Computed values

TiSi2(001) [Cmcm] on cubic CaSe(100) / r2SCAN+rVV10 (remark: this method failed a lab check: work of separation) / work of separation 0.59 J/m²
cubic LaTe(100) on tetragonal Cu2ZnGeSe4(001) / r2SCAN+rVV10 (remark: this method failed a lab check: work of separation) / work of separation 1.49 J/m²
In-for-Ge/Si substitution at the PtSi(110)/Si0.5Ge0.5(111) heterointerface, 1.25 × 10¹⁴ atoms per square centimeter / DFT-HSE06 (remark: an idealized interface; the same calculation in r2SCAN failed its lab check) / energy relative to the main interface site (in place of Si, in the interior of Si0.5Ge0.5) 1.25 eV / energy relative to the main interface site (in place of Si, in the third atomic layer of Si0.5Ge0.5) 0.96 eV / energy relative to the main interface site (as an interstitial, in the interface) -0.22 eV / energy relative to the main interface site (in place of Si, in the third atomic layer of PtSi) -0.05 eV / energy relative to the main interface site (in place of Si, in the interior of PtSi) 0.24 eV
ZrSi2 in contact with Cd2SeTe(110) / DFT-r2SCAN / interface energy 0.32 J/m²
Ni(111) on TiO2(100) (rutile structure) / r2SCAN+rVV10 / spacing 1.61 Å
P-62m CaAgP(10-10) on I4/mmm SnF4(001) / r2SCAN+rVV10 with HSE06 band edges / valence offset (film less substrate) 5.59 eV / conduction offset (film less substrate) 0.19 eV
bcc Li(100) on rhombohedral BaTiF6(11-20) / r2SCAN+rVV10 / shortest distance across 1.84 Å / interface dipole -1.43 eV
β-Ta2N(10-10) on monoclinic LuNbO4(010) / r2SCAN+rVV10 / shortest distance across 1.98 Å / interface dipole 0.14 eV
F-43m BAs(110) on Fd-3m Si(111) / r2SCAN+rVV10 with HSE06 band edges / valence offset (film less substrate) -0.15 eV / conduction offset (film less substrate) 0.49 eV
Zn(0001) in contact with WO3(001) / r2SCAN+rVV10 with HSE06 band edges / electron barrier 0.37 eV
amorphous La0.9Zn0.1O1.45 deposited on Ga2AsP / dielectric-dependent PBE0 (remark: a learned potential made the glass; this method failed its lab check) / computed insulator gap 5.144 eV
junction between Al0.9375Ga0.0625As0.1875P0.8125 and Ga0.4375Al0.5625P (substrate: GaP(001)) / HSE06 + SOC / electron barrier from the first layer into the second 0.232 eV / hole barrier from the first layer into the second -0.048 eV / computed first layer's gap 2.027 eV / computed second layer's gap 2.211 eV
junction between GaAs and In0.3125Al0.3125Ga0.375As (substrate: GaAs(001)) / HSE06 + SOC / electron barrier from the first layer into the second 0.022 eV / hole barrier from the first layer into the second 0.047 eV / computed first layer's gap 1.304 eV / computed second layer's gap 1.373 eV
IrTe2 in contact with 6H-SiC(000-1) / DFT-r2SCAN / interface energy 1.09 J/m²
hexagonal Tb(10-11) on rhombohedral Ca2PI(0001) / r2SCAN+rVV10 / shortest distance across 3.07 Å / interface dipole -0.56 eV
rhombohedral AlF3(10-14) on layered antiperovskite Na4OI2(001) / r2SCAN+rVV10 / work of separation 0.35 J/m² / shortest distance across 2.19 Å / interface dipole 1.11 eV
amorphous SiO2/largely crystalline HfO2 with a layer of Mg-Sc oxide containing 50% Mg and 50% Sc at a coverage of 10.9×10¹⁴ cations/cm² / r2SCAN with HSE06's opening (remark: a learned potential made the glass; this method failed its lab check) / computed slab gap 5.029 eV
P63/mmc GaSe(0001) on P63mc ZnS(0001)A [4H polytype] / r2SCAN+rVV10 / work of separation 0.19 J/m² / shortest distance across 3.34 Å / interface dipole 0.02 eV
monoclinic InTaO4(010) on ferroelectric orthorhombic ZrO2(100) / r2SCAN+rVV10 / work of separation 2.58 J/m² / shortest distance across 2.15 Å / interface dipole -0.66 eV
bilayer of HfGeTe / r2SCAN+rVV10 / normal stiffness 35.7 GPa/nm / shear stiffness 35.2 GPa/nm / gap between the layers' outermost nuclei 3.029 Å
HfSi in contact with diamond(110) / DFT-r2SCAN / interface energy 3.82 J/m²
scheelite CaWO4(001)/rhombohedral InF3(10-14) / r2SCAN+rVV10 with HSE06 band edges / valence offset (film less substrate) 1.94 eV / conduction offset (film less substrate) 1.08 eV
zircon-type CaCrO4(110) on trigonal La2O3(0001) / r2SCAN+rVV10 / work of separation 0.58 J/m² / shortest distance across 2.22 Å / interface dipole 0.64 eV
cubic CdS(110)/cubic CdSe(110), fit 2 / r2SCAN+rVV10 with dielectric-dependent hybrid r2SCAN band edges (remark: this method missed its lab check) / valence offset (film less substrate) -0.60 eV / conduction offset (film less substrate) 0.25 eV